Simulation summary

RuB2 (space group Pmmn), +1% biaxial strain in the (100) plane, other dimensions held by DFT (r2SCAN) (remark: without LO-TO splitting) → maximum zone-center phonon frequency (no LO-TO splitting) 815 cm-1
Sc4As3Se (space group No. 221) by DFT (PBEsol) (remark: without LO-TO splitting) → maximum zone-center phonon frequency (no LO-TO splitting) 258 cm-1
ordered Hf0.25Zr0.75 (space group No. 25) by DFT (PBEsol) (remark: without LO-TO splitting) → maximum zone-center phonon frequency (no LO-TO splitting) 185 cm-1
ordered In0.8Ga0.2P0.6Sb0.4 (space group No. 160), +1.6% biaxial strain in the (11-20) plane by DFT (r2SCAN) (remark: without LO-TO splitting) → maximum zone-center phonon frequency (no LO-TO splitting) 311 cm-1
Pb2MgS2Se (space group No. 139), at 8 GPa by DFT (r2SCAN) (remark: without LO-TO splitting) → maximum zone-center phonon frequency (no LO-TO splitting) 337 cm-1
AlZnAgSe3 (space group No. 8) by hybrid DFT (HSE06) (remark: without LO-TO splitting) → maximum zone-center phonon frequency (no LO-TO splitting) 388 cm-1
Pt (space group Cmcm) by SG4 (remark: without LO-TO splitting) → maximum zone-center phonon frequency (no LO-TO splitting) 184 cm-1
CdRhNiHg (space group F-43m) by MACE-MPA-0 (machine-learned potential) (remark: without LO-TO splitting) → maximum zone-center phonon frequency (no LO-TO splitting) 161 cm-1
Cd3Zn3S5Se (space group P3m1) by PET-OMAD-S (machine-learned potential) (remark: without LO-TO splitting) → maximum zone-center phonon frequency (no LO-TO splitting) 336 cm-1
Si3C (space group C2/m) by GFN1-xTB (tight binding) (remark: without LO-TO splitting) → maximum zone-center phonon frequency (no LO-TO splitting) 556 cm-1
PbCaSO6 (space group No. 149) by DFT (r2SCAN) (remark: without LO-TO splitting) → maximum zone-center phonon frequency (no LO-TO splitting) 713 cm-1
ordered Mg0.5Cd0.5S (space group No. 160), at 1.5 GPa by DFT (r2SCAN) (remark: without LO-TO splitting) → maximum zone-center phonon frequency (no LO-TO splitting) 354 cm-1